Calculated properties

crystal, symmetry, theory, atomic volume [Å³ per atom]
LiRh₃Ca₂, R3̄m, r2SCAN+D3(BJ), 17.4
Bi₂Ga₄AsSb, P3m1, MACE-MPA-0 (machine-learned potential), 29.8